{"compound": "NbTaN₂", "space_group": "P6̄m2", "system": "P-6m2 order with 50% unlike pairs", "method": "PET-MAD-S 1.6 (machine-learned potential)", "energy per atom referenced to the P3̄m1-ordered phase with 25% unlike pairs [meV atom⁻¹]": -4.359}